Formula; Case; Theory; Remark; Areal density of contacts from the film's Hf to the electrode's Ru [per nm²]; Shortest length of contacts from the film's Hf to the electrode's Ru [Å]; Mean length of contacts from the film's Hf to the electrode's Ru [Å]; Areal density of contacts from the film's Hf to the electrode's Al [per nm²]; Shortest length of contacts from the film's Hf to the electrode's Al [Å]; Mean length of contacts from the film's Hf to the electrode's Al [Å]
shorted capacitor of monoclinic (P21/c) Hf0.5Zr0.5O2 (001) between RuAl(110) electrodes; 8 cation planes thick, ordered alloy, clamped to the polar phase's lattice, twofold axis a along the polar phase's long axis, CsCl-type RuAl strained to fit the film, abrupt single-domain model, at the wider of its two interfaces; r2SCAN+rVV10; not checked against measurements; 7.6; 2.67; 3.10; 5.0; 2.87; 3.00